Calculated properties

crystal; system; method; remark; result
amorphous Ta2O5 with 4.7 OH per nm²; inhibitor layer of butanethiol (bound by BuSH + OH* → C4H9S* + H2O), 1.27 nm² cell; r²SCAN+rVV10; "this method missed its lab check on layers' densities and losses; one patch of a glass that a learned potential made; the full layer is unfavourable at 200 °C and 100 Pa; the slab has a lower form"; "mean reaction energy of the molecules added between 2.4 and 3.1 per nm² 0.10 eV; mean reaction energy of the molecules added between 3.1 and 3.9 per nm² 0.41 eV"
hydroxylated monoclinic ZrO2 (-111) surface with a bridging OH density of 4.5 nm⁻²; "reaction O-H* + MoO2Cl2 → O-MoO2Cl* + HCl at a full inhibitor layer of acetylacetone (enol) (bound by Hacac + OH* → C5H7O2* + H2O; 3.0 per nm²), less one molecule per cell,, A = 1.33 nm² per cell"; rev-vdW-DF2//r²SCAN+rVV10; "not checked against measurements; the reference layer relaxed to a lower form"; overall reaction energy, separated reactants to separated products -0.91 eV